DFT results

compound  symmetry  functional  result
sodium calcium fluoride NaCaF4  C2/m  r2SCAN shifted to the HSE06 gap  refractive index n_b at 589 nm 1.40; refractive index at 589 nm at 50° to the c axis 1.40; real part of the refractive index at 589 nm with the electric field 39° off the a axis 2.90
AcWO4Br  C2/m  r2SCAN shifted to the HSE06 gap  refractive index n_b at 589 nm 1.83; refractive index approximately perpendicular to (001) at a wavelength of 589 nm 1.91; real part of the refractive index at 589 nm with the electric field 5° off the a axis 1.94
DyMo2SbO9  C2/c  r2SCAN shifted to the HSE06 gap  refractive index at 589 nm at 60° to the c axis 2.09; refractive index n_b at 589 nm 2.10; real part of the refractive index at 589 nm with the electric field 26° off the a axis 2.13
Er2(C2O4)(HPO3)2·4H2O  P-1  r2SCAN shifted to the HSE06 gap  index of refraction at 46° to the b-axis for a wavelength of 589 nm 1.56; index of refraction at 44° to the b-axis for a wavelength of 589 nm 1.62; refractive index at 589 nm at 34° to the c axis 1.67
hafnium tin oxide HfSnO4  I-4m2  r2SCAN shifted to the HSE06 gap  ordinary index n_o at 589 nm (E ⊥ c) 1.91; refractive index at 589 nm for light polarized along c 1.93
Ag2OF2  C2/m  r2SCAN shifted to the HSE06 gap  refractive index n_b at 589 nm 1.96; refractive index at 589 nm at 42° to the c axis 2.31; real part of the refractive index at 589 nm with the electric field 24° off the a axis 4.26
Tl4BiCl7  C2/m  r2SCAN+rVV10 shifted to the HSE06 gap  refractive index at 589 nm at 19° to the c axis 2.17; real part of the refractive index at 589 nm with the electric field 33° off the a axis 2.25; refractive index n_b at 589 nm 2.36
2-MnP4  P-1  r2SCAN shifted to the HSE06 gap  real part of the refractive index at 589 nm with the electric field 27° off the a axis 4.07; index of refraction at 45° to the b-axis for a wavelength of 589 nm 4.26; refractive index at 589 nm at 7° to the c axis 4.53
C13H11Cl2N2Sb  P21/m  r2SCAN+rVV10 shifted to the HSE06 gap  refractive index at 589 nm at 45° to the c axis 1.68; real part of the refractive index at 589 nm with the electric field 39° off the a axis 2.13; refractive index n_b at 589 nm 2.34
lead gallium plutonium oxide PbGaPuO5  C2/c  r2SCAN shifted to the HSE06 gap  refractive index n_b at 589 nm 2.28; real part of the refractive index at 589 nm with the electric field 4° off the a axis 2.31; refractive index approximately perpendicular to (001) at a wavelength of 589 nm 2.38
LaBrCl2  P21/m  r2SCAN+rVV10 shifted to the HSE06 gap  n_a(589 nm) 1.94; n(589 nm, E ⊥ ab) 1.98; refractive index n_b at 589 nm 2.00
CaPdO(AsO4)  P-1  r2SCAN shifted to the HSE06 gap  refractive index at 589 nm at 17° to the c axis 1.63; real part of the refractive index at 589 nm with the electric field 53° off the a axis 2.20; index of refraction at 27° to the b-axis for a wavelength of 589 nm 2.49
rubidium cerium actinium telluride Rb3CeAc2Te6  C2/m  r2SCAN+rVV10 shifted to the HSE06 gap  n(589 nm, E ⊥ ab) 2.18; refractive index n_b at 589 nm 2.31; n_a(589 nm) 2.31
C4H5FO2  P21/c  r2SCAN+rVV10 shifted to the HSE06 gap  refractive index n_b at 589 nm 1.63; real part of the refractive index at 589 nm with the electric field 23° off the a axis 1.63; refractive index at 589 nm at 46° to the c axis 1.74
ZnMo2O7  P21  r2SCAN shifted to the HSE06 gap  refractive index at 589 nm at 49° to the c axis 2.01; refractive index n_b at 589 nm 2.09; real part of the refractive index at 589 nm with the electric field 30° off the a axis 2.11
sodium uranium tin selenide Na2USnSe4  P2/m  r2SCAN+rVV10 shifted to the HSE06 gap  RI at 589 nm (almost normal to the bc plane) 2.65; refractive index at 589 nm at 4° to the c axis 3.21; refractive index n_b at 589 nm 3.51